Calculated properties

gaseous Fe(OAc)2⁻, quartet, rearranged, anion of: bis(acetato)iron by ωB97X-D3(BJ) → minimum Fe-O distance 1.895 Å